Simulation summary

As measured, BN (cubic, F-43m) has an electron affinity of -0.3 eV.
Q: What does PW91 give for the (1 1 0) surface of zinc-blende boron nitride (film 6.4 angstroms in thickness)?
A: The E$_{vac}$ − E$_{CBM}$ is 4.33 eV.

Q: What does DFT (LDA) give for the (0 1 0) surface of ordered Hf$_{0.75}$Ti$_{0.25}$O$_{2}$ in No. 71 (film 10.0 angstroms in thickness)?
A: The E$_{vac}$ − E$_{CBM}$ is 5.30 eV.

Q: What does DFT-PBE give for the (100) surface of orthorhombic LaGaO3 in Pnma (8.3 Å film)?
A: The E$_{vac}$ − E$_{CBM}$ is 3.29 eV.

Q: What does DFT-PBEsol give for the (1 0 0) surface of ordered Si$_{1.5}$Ge$_{0.5}$C in No. 44 (film 8.0 angstroms in thickness)?
A: The E$_{vac}$ − E$_{CBM}$ is 5.00 eV.

Task: estimate the rev-vdW-DF2 result for a 2D sheet of ordered W$_{0.5}$Mo$_{0.5}$O$_{3}$ in No. 6 (2 layers thick) (remark: doubtful).
Answer: E$_{vac}$ − E$_{CBM}$ 7.21 eV

In experiments on MgO (Fm-3m), the electron affinity is 1 eV.
Q: What does DFT (LDA) give for the (110) surface of MgO in F-43m (9.6 Å film)?
A: The E$_{vac}$ − E$_{CBM}$ is 2.90 eV.

Task: estimate the HSE06@PBE result for a 2D sheet of ordered WTe$_{0.25}$Se$_{1.75}$ (remark: doubtful).
Answer: E$_{vac}$ − E$_{CBM}$ 2.98 eV

Q: What does PBE0@PBE give for the (11$\bar{2}$0) surface of HfSiC$_{2}$ in No. 160 (film 8.2 angstroms in thickness)?
A: The E$_{vac}$ − E$_{CBM}$ is 2.41 eV.